Simulation summary

open-framework Si (Si24) (Cmcm) (+0.8% uniaxial strain along [001]) was studied in GLLB-SC, where its hole mass (harmonic mean over directions) equals 0.315 m_e. In the lab, unstrained Si (Fd-3m) shows a hole mass of 0.5 m_e (single effective mass).